Computed values

SiC4N4H10 (space group C2/c); HISS; band gap calculated with HISS 5.18 eV; calculated HISS minimum direct gap minus fundamental gap 0.00 eV
GaCoHf(101̄1) surface (space group P6̄2m, hexagonal); r²SCAN; γ_surf 2.2 J m⁻²
CoFeY (space group Imma, orthorhombic); GGA-PBEsol; mean spin polarization of the phonon-limited electrical conductivity 63 %; maximum current spin polarization in any direction (electron–phonon scattering only) 74 %; magnitude of the average transport spin polarization (electron–phonon scattering only) 63 %; ρel-ph (T = 300 K, lowest-resistivity direction) 24.24 μΩ-cm
AlAgGeSe₄ (space group I4̄, tetragonal), carriers: electrons; HSE; smallest principal electron effective mass (HSE06) 0.41 m_e; effective mass m* of electrons along the axis of largest mass from the HSE06 hybrid functional 0.51 m_e; assured electron density-of-states effective mass (HSE06) 0.25 m_e; electron Fermi-surface complexity factor calculated with the HSE06 hybrid functional 1.6; assured n-type complexity factor calculated with the HSE06 hybrid functional 1; minimum same-k energy spacing from the lowest conduction band to the next near the conduction band minimum in HSE06 1.09 eV
CrAlMgS₄ (space group Imma, orthorhombic); r²SCAN; average volume per atom 19 Å³/atom
Al₂CuIr (space group Cmme, orthorhombic); phonons alone in r2SCAN, at 300 K; electronic mean free path ℓ at room temperature calculated with r²SCAN 58.7 nm
Ag₂GeTe₂S (space group Cmc2₁, orthorhombic); HSE06+D3; heat of formation -0.1 eV per atom
Zr₄BN₂ (space group R3̄m, rhombohedral); r²SCAN (remark: the magnetic order is undecided); maximum local magnetic moment 0.05 μB; magnetic polarization J 0.04 T; absolute DOS spin polarization at EF 40 %